Computed values

We ran DFT (PBEsol) on Cr1 Ir2 Sn1 (Fm-3m, cubic) (remark: doubtful: the cell is unstable against strain in DFT) and found that its elastic constant C11 is 186.3 GPa, its elastic constant C12 is 253.8 GPa and its elastic constant C44 is 129.2 GPa.

When As1 S1 Ta1 (P4/nmm, tetragonal) is calculated with MACE-MPA-0 (machine-learned potential), the elastic constant C11 is 216.9 GPa, the elastic constant C12 is 219.9 GPa, the elastic constant C13 is 157.2 GPa, the elastic constant C33 is 363.1 GPa and the elastic constant C44 is 47.41 GPa.

We ran SevenNet-l3i5 (machine-learned potential) on Sn1 U1 (Pm-3m, cubic) (remark: doubtful: the cell is unstable against strain in DFT) and found that its elastic constant C11 is 66.49 GPa, its elastic constant C12 is 91.69 GPa and its elastic constant C44 is 37.21 GPa.

When Fe2 Ge1 Rh3 (P-3m1, trigonal) is calculated with SevenNet-l3i5 (machine-learned potential), the elastic constant C11 is 260.3 GPa, the elastic constant C12 is 180.0 GPa, the elastic constant C13 is 148.7 GPa, the elastic constant C33 is 319.4 GPa and the elastic constant C44 is 19.67 GPa.

We ran SevenNet-0 (machine-learned potential) on Mn2 Nb1 Sc1 (P4/mmm, tetragonal) and found that its elastic constant C11 is 195.9 GPa, its elastic constant C12 is 97.50 GPa, its elastic constant C13 is 93.53 GPa, its elastic constant C33 is 167.2 GPa and its elastic constant C44 is -11.35 GPa.

We ran MACE-MPA-0+D3(BJ) (machine-learned potential) on As1 Br1 C1 (R3m, rhombohedral) and found that its elastic constant C11 is 6.78 GPa, its elastic constant C12 is 5.35 GPa, its elastic constant C13 is 3.56 GPa, its elastic constant C33 is 57.03 GPa and its elastic constant C44 is -0.36 GPa.

When Se1 Te1 V1 (P3m1, trigonal) is calculated with r2SCAN+rVV10 (remark: doubtful: the cell is unstable against strain in DFT), the elastic constant C11 is 40.71 GPa, the elastic constant C12 is 79.09 GPa, the elastic constant C13 is 15.97 GPa, the elastic constant C33 is 40.09 GPa and the elastic constant C44 is -3.08 GPa.

When Ag1 Co1 Cu1 W1 (F-43m, cubic) is calculated with DFT (PBEsol) (remark: doubtful: the cell is unstable against strain in DFT), the elastic constant C11 is 196.6 GPa, the elastic constant C12 is 223.6 GPa and the elastic constant C44 is 60.22 GPa.

When Ga1 Ge1 (F-43m, cubic) (keeping the SnGe lattice) is calculated with PET-OMat-S (machine-learned potential), the elastic constant C11 is 19.03 GPa, the elastic constant C12 is 13.92 GPa and the elastic constant C44 is -0.54 GPa.

We ran PET-OMAD-S (machine-learned potential) on Ta5 V2 (I4/mmm, tetragonal) and found that its elastic constant C11 is 229.8 GPa, its elastic constant C12 is 150.9 GPa, its elastic constant C13 is 142.1 GPa, its elastic constant C33 is 238.3 GPa and its elastic constant C44 is -6.41 GPa.

When O1 Sn5 Te4 (R-3m, rhombohedral) is calculated with MACE-MPA-0 (machine-learned potential), the elastic constant C11 is -1.63 GPa, the elastic constant C12 is 95.48 GPa, the elastic constant C13 is 33.76 GPa, the elastic constant C33 is 64.34 GPa and the elastic constant C44 is 26.19 GPa.

When Ca1 N2 Zr1 (I41/amd, tetragonal) is calculated with PET-MAD-S 1.6 (machine-learned potential), the elastic constant C11 is 340.1 GPa, the elastic constant C12 is 80.68 GPa, the elastic constant C13 is 73.27 GPa, the elastic constant C33 is 309.8 GPa and the elastic constant C44 is -127.3 GPa.

We ran PET-OMat-S (machine-learned potential) on Al1 Ba2 Ni1 (R3m, rhombohedral) (keeping the Ba2IrAl lattice) and found that its elastic constant C11 is 16.68 GPa, its elastic constant C12 is 11.03 GPa, its elastic constant C13 is -2.70 GPa, its elastic constant C33 is -2.21 GPa and its elastic constant C44 is -0.19 GPa.

When copper(I) selenide (Pn-3m, cubic) is calculated with SOGGA11, the elastic constant C11 is 30.97 GPa, the elastic constant C12 is 34.68 GPa and the elastic constant C44 is -7.91 GPa.

We ran DFT (PBEsol) on F6 Pd1 Ta1 (Fm-3m, cubic) and found that its elastic constant C11 is 34.17 GPa, its elastic constant C12 is 37.18 GPa and its elastic constant C44 is 2.03 GPa.

We ran rev-vdW-DF2 on hafnium tungstate (P-3m1, trigonal) and found that its elastic constant C11 is 108.2 GPa, its elastic constant C12 is 78.52 GPa, its elastic constant C13 is 24.16 GPa, its elastic constant C33 is 16.05 GPa and its elastic constant C44 is 7.04 GPa.

When Al1 V5 Zn2 (I4/mmm, tetragonal) is calculated with r2SCAN meta-GGA (remark: doubtful: the cell is unstable against strain in DFT), the elastic constant C11 is 179.5 GPa, the elastic constant C12 is 200.5 GPa, the elastic constant C13 is 107.0 GPa, the elastic constant C33 is 281.0 GPa and the elastic constant C44 is 99.09 GPa.

When Be1 Li2 Mg1 N2 (R3m, rhombohedral) is calculated with PET-OMat-S (machine-learned potential) (remark: doubtful: the cell is unstable against strain in DFT), the elastic constant C11 is 115.6 GPa, the elastic constant C12 is 143.6 GPa, the elastic constant C13 is 60.68 GPa, the elastic constant C33 is 218.1 GPa and the elastic constant C44 is 73.97 GPa.

When Cl1 Cs1 F2 (R-3m, rhombohedral) is calculated with PET-MAD-S 1.6 (machine-learned potential), the elastic constant C11 is 23.99 GPa, the elastic constant C12 is 14.81 GPa, the elastic constant C13 is 10.86 GPa, the elastic constant C33 is 9.00 GPa and the elastic constant C44 is -2.87 GPa.

We ran HSE06 hybrid DFT on manganese carbodiimide (P63/mmc, hexagonal) (keeping the CoCN2 lattice) and found that its elastic constant C11 is 310.6 GPa, its elastic constant C12 is 213.7 GPa, its elastic constant C13 is 298.9 GPa, its elastic constant C33 is 701.9 GPa, its elastic constant C44 is -138.4 GPa and its largest spin moment on one atom is 4.179 μB.